MoOCl₃_ads on molybdenum (110) by r2SCAN+rVV10//rev-vdW-DF2 (remark: the same calculation in rev-vdW-DF2 missed its lab check on binding energies; some starts fell apart, so it may be short-lived) → Gibbs adsorption energy within the harmonic approximation at 200 °C and 10 Pa -4.29 eV, Gibbs adsorption energy within the harmonic approximation at 300 °C and 10 Pa -3.98 eV, Gibbs adsorption energy within the harmonic approximation at 400 °C and 10 Pa -3.67 eV
thermal ALD of Ir on Ir(111) using IrCl₃ and H₂O, doses: 10 Pa for 2 s then 100 Pa for 10 s, with 5 s purges by a mean-field microkinetic model on r2SCAN+rVV10//rev-vdW-DF2 (worse than guessing on published processes) (remark: this model missed its lab check; no growth of Ir; that may be false, as this functional puts deposition too far uphill; not yet steady) → net areal density of Ir atoms added per cycle at 200 °C 0.010 atoms/nm²
LiNbO3-type lithium tantalate, F interstitial defect by HSE06 (remark: a lower state may be missing; the guest may have taken a host atom's site; a further charge may be stable; this method missed its lab check) → most positive thermodynamically stable charge state 3 e
the aqueous equilibrium [ZrF4(H2O)4] + F⁻ ⇌ [ZrF5(H2O)]⁻ + 3 H2O by DLPNO-CCSD(T)/CBS//B3LYP-D4 plus ωB97M-V/SMD solvation with no outer waters (remark: the same calculation in ωB97M-V/SMD missed its lab check; the method's mean absolute error on like measurements is 9.5 log units) → common logarithm of the equilibrium binding constant at 25 °C 25.1